Computed values

PBEsol on rescaled r2SCAN geometries predicts that cleavage through a sheet of interstitial H in the (111) plane of Al in #225 (H coverage of the plane 14.52 atoms nm⁻² or 1 per primitive 1×1 cell, no net cell charge, cleavage through a 2.30 Å interlayer gap) (remark: the guests by themselves already part the crystal) has a change in relaxed work of separation per H atom (bulk-to-surface segregation energy, negative if embrittling) of -0.39 eV and a relative shift of the relaxed separation work from the pure-crystal value of -45.8 %.
r2SCAN+rVV10 on r2SCAN geometries gives cleavage through a sheet of interstitial H in the (100) plane of Mo in #229 (H coverage of the plane 10.07 atoms nm⁻² or 1 per primitive 1×1 cell, no net cell charge, cleavage through a 1.58 Å interlayer gap) (remark: may depend on the slab's thickness; r2SCAN probably overstates the clean faces' magnetism) a change in relaxed work of separation per H atom (bulk-to-surface segregation energy, negative if embrittling) of -1.25 eV and a relative shift of the relaxed separation work from the pure-crystal value of -26.3 %.
r2SCAN on rescaled PBEsol geometries gives cleavage through a sheet of interstitial H in the (0001) plane of Co in #194 (H coverage 9.56 atoms nm⁻² or 1 per 2 primitive 1×1 cells, no net cell charge, cleavage through a 1.98 Å interlayer gap) a change in relaxed work of separation per H atom (bulk-to-surface segregation energy, negative if embrittling) of -0.65 eV and a relative shift of the relaxed separation work from the pure-crystal value of -22.4 %.
r²SCAN gives cleavage through a sheet of interstitial H in the (10-10) plane of AlN in #186 (wurtzite phase, H areal density 6.47 nm⁻², i.e. 1 per in-plane primitive cell, no net charge, cleavage between atomic layers separated by 1.79 Å, mixed Al/N termination on each side) (remark: not checked against measurements; may depend on the slab's thickness) a change in relaxed work of separation per H atom (bulk-to-surface segregation energy, negative if embrittling) of -3.08 eV, a relative shift of the relaxed separation work from the pure-crystal value of -65.9 % and an ideal work of separation to form two relaxed surfaces of 1.65 J/m^2.